{"formula": "a-Ga-Zn-O (cation ratio Ga:Zn = 5:1)", "case": "O atom (bonded to 3 Ga; 2.80 Å from the defect) at an O vacancy holding two H (charge +2; as one H on metal and a hydroxyl; the missing O was bonded to 3 Ga; nearest metals Ga at 1.8 Å, Ga at 2.0 Å, Ga at 2.2 Å, Ga at 3.1 Å and Zn at 3.6 Å)", "xc": "r²SCAN", "remark": "not checked against measurements; a learned potential made the glass; without the cell's charged background, about 0.2 eV higher per unit of positive charge; with the core hole its sign may differ", "initial-state O 1s binding-energy shift (relative to its element's mean in the defect-free film) [eV]": 0.64, "initial-state O 1s binding-energy shift (relative to the same atom without the defect) [eV]": 0.42}
{"formula": "amorphous In-Ga oxide (In:Ga = 1:5)", "case": "O atom (bonded to 1 In and 2 Ga; 2.76 Å from the defect) at an O vacancy (charge 0; the missing O was bonded to 3 Ga; nearest metals Ga at 1.4 Å, Ga at 1.7 Å, Ga at 2.8 Å, Ga at 3.1 Å and Ga at 3.3 Å)", "xc": "r²SCAN", "remark": "not checked against measurements; a learned potential made the glass; includes a lasting rearrangement of the glass; with the core hole its sign may differ", "initial-state O 1s binding-energy shift (relative to its element's mean in the defect-free film) [eV]": -0.67, "initial-state O 1s binding-energy shift (relative to the same atom without the defect) [eV]": -0.27}
{"formula": "a-Ga-Zn-O (cation ratio Ga:Zn = 2:1)", "case": "O atom (bonded to 3 Ga; 2.95 Å from the defect) at an O vacancy with one H 4.1 Å away (charge -1; as H on metal; the missing O was bonded to 2 Ga and 1 Zn; the metals nearest to the vacant site are Zn at 1.3 Å, Ga at 1.4 Å, Ga at 2.5 Å, Ga at 3.3 Å and Ga at 3.7 Å)", "xc": "r²SCAN", "remark": "not checked against measurements; a learned potential made the glass; metals trap two of the electrons; includes a lasting rearrangement of the glass; without the cell's charged background, about 0.2 eV higher per unit of positive charge; with the core hole its sign may differ", "initial-state O 1s binding-energy shift (relative to its element's mean in the defect-free film) [eV]": 0.25, "initial-state O 1s binding-energy shift (relative to the same atom without the defect) [eV]": -0.23}